In2Ga2NAs3 (P3m1) / PET-OMat-S (machine-learned potential) / ΔE_f 0.02 eV per atom
trigonal ScAgS2 (P3m1, #156) / LDA (remark: doubtful: it includes the strain energy of another functional's geometry) / ΔE_f -1.30 eV per atom
trigonal YGa4AlP6 (P3m1, #156) / vdW-DF3-opt1 / ΔE_f -0.49 eV per atom
monoclinic Sc6Se3Te2O (C2/m, #12) / TM (remark: doubtful: it includes the strain energy of another functional's geometry) / ΔE_f -1.62 eV per atom
orthorhombic TaNb2Au6In3 (Cmmm, #65) / SOGGA / ΔE_f -0.15 eV per atom
triclinic Zn4SnGe3N8 (P1, #1) / PBEsol / ΔE_f -0.23 eV per atom
trigonal NbWSe2Te2 (P3m1, #156) / rVV10 / ΔE_f -0.37 eV per atom
ScNaTe2 (P-3m1) / PBEsol / ΔE_f -1.18 eV per atom
tetragonal Rb4TeHI (I4mm, #107) / PBEsol / ΔE_f -0.94 eV per atom
orthorhombic Sn2Si5C (Cmm2, #35) / r²SCAN / ΔE_f 0.35 eV per atom
rhombohedral In4AlAs4Sb (R3m, #160) / HSE06 / ΔE_f -0.34 eV per atom
tetragonal Fr2K2OBrCl (I4mm, #107) / PBEsol / ΔE_f -1.55 eV per atom
wolframite-type ScTaO4 (P2/c, #13) / vdW-DF (remark: doubtful: it includes the strain energy of another functional's geometry) / ΔE_f -3.45 eV per atom
orthorhombic Ti2PdB2 (Cmmm, #65) / TM (remark: doubtful: it includes the strain energy of another functional's geometry) / ΔE_f -0.87 eV per atom
orthorhombic HfNbMo2C4 (Cmmm, #65) / PBEsol / ΔE_f -0.37 eV per atom
tetragonal BeHgGeTe4 (I-4, #82) / WC / ΔE_f -0.14 eV per atom
K2ScInO4 (P2/m) / MACE-MPA-0+D3(BJ) (machine-learned potential) / ΔE_f -2.39 eV per atom
rhombohedral Zr2PdN (R-3m, #166) / PET-OMat-S (machine-learned potential) / ΔE_f -1.12 eV per atom
Ac3H3I2ClBr3 (Cm) / r2SCAN+D3(BJ) / ΔE_f -1.94 eV per atom
orthorhombic Ba2Mg2Al5Ga (C222, #21) / LDA / ΔE_f -0.28 eV per atom
monoclinic Mg4VPAs6 (Cm, #8) / r²SCAN / ΔE_f -0.35 eV per atom
orthorhombic V2NiSi2 (Immm, #71) / mBEEF (remark: doubtful: it includes the strain energy of another functional's geometry) / ΔE_f -0.48 eV per atom
Cs4TeSeS4 (Cm) / r2SCAN+D3(BJ)-ATM / ΔE_f -1.07 eV per atom
rhombohedral Nb2Ti2C3 (R3m, #160) / PET-OMAD-S (machine-learned potential) / ΔE_f -0.72 eV per atom